compound & symmetry & system & functional & remark & VBM depth below vacuum [eV] \\
\hline
TiS$_{2}$I$_{2}$ & - & nanosheet & r²SCAN+D3(BJ) & - & 6.1 \\
barium chromate(VI) (BaCrO$_{4}$) & Cmcm & (001)-oriented surface, 11.9 Å thick & PBEsol & - & 6.9 \\
LiC$_{2}$HO$_{2}$ (010) & P-1 & 9.4 Å thick & r²SCAN+rVV10 & - & 6.6 \\
CsAg3Se2 & C2/m & (100) surface, 7.6 Å film & PBEsol & - & 3.6 \\
strontium metatantalate (SrTa$_{2}$O$_{6}$) & P-31m & (11-20)-oriented surface, 7.9 Å thick & r²SCAN & - & 7.8 \\
WMoSe$_{2}$Te$_{2}$ & Cm & nanosheet, 1 monolayer & LDA & - & 5.2 \\
K$_{2}$CuCoH$_{6}$ (potassium copper cobalt hydride) & - & (11-20)-oriented slab, approximately 11 Å thick, indexed in the ordered unit cell, with Br on the outermost H sites & MS1 & - & 5.6 \\
TiSiC$_{2}$ (11-20) & R3m & 6.3 Å thick & sX-LDA & doubtful: the cells may differ in a second way, such as a distortion that only some of them made, so their differences needn't come from the stated change & 4.7 \\
MgZn$_{2}$Te$_{3}$ (magnesium zinc telluride) & I-4m2 & (100)-oriented surface, 8.7 Å thick & HISS & - & 6.2 \\
InSnBr$_{3}$ (indium tin bromide) & R3c & (11-20)-oriented surface, 8.0 Å thick & HISS & - & 6.3 \\
scandium sesquitelluride (Sc$_{2}$Te$_{3}$) & C2/m & (010)-oriented surface, 12.2 Å thick & HSEsol & - & 5.4 \\
Rb$_{2}$NaIrBr$_{6}$ (rubidium sodium iridium bromide) & P-3m1 & (10-10)-oriented surface, 12.7 Å thick & r²SCAN+SOC & - & 4.9 \\
HfSeHBr & - & neutral Hf vacancy in a sheet, 36-atom cell & PBEsol & doubtful & 6.2 \\
lutetium sesquioxide (Lu$_{2}$O$_{3}$) & R-3c & (0001)-oriented surface, 9.8 Å thick & PBEsol & - & 3.3 \\
Ga$_{3}$P$_{2}$As (010) & Cc & 5.8 Å thick & r²SCAN+D4 & - & 5.5 \\
VAlO$_{3}$ (vanadium aluminum oxide) & P2$_{1}$/m & (110)-oriented surface, 10.4 Å thick & r²SCAN & not the ground state & 5.0 \\